formula	space group	case	method	remark	result
Nb4GaGeC2	P-6m2	-	LDA	doubtful: it includes the strain energy of another functional's geometry	formation energy -0.62 eV per atom
TaRhCo	P6_3/mmc	biaxially strained by +1.5% in the (0001) plane	HSE06	-	theoretical band gap 0.00 eV
PbTi2SnO6	Amm2	biaxially strained by +3.6% in the (001) plane	HSE06	-	theoretical band gap 2.18 eV
KNaAg2C4N4	P2/m	-	PET-OMAD-S (machine-learned potential)	-	shear modulus (Hill average) 7.62 GPa; Young's modulus (Hill average) 19.90 GPa; highest zone-centre vibration of the computed cell 2182 cm⁻¹; energy of mixing from NaAgC2N2 and KAgC2N2 in the R-3m structure 7.039 meV/atom; Poisson's ratio (Hill average) 0.306; longitudinal speed of sound in a polycrystal 3.224 km/s